r²SCAN gives CaGaBSnO6 (R3, rhombohedral) (remark: doubtful: the cell and its end members may not have kept one structure) an excess enthalpy over a mechanical mixture of R-3 CaB2SnO6 and R-3 CaGa2SnO6 of 128.3 meV/atom.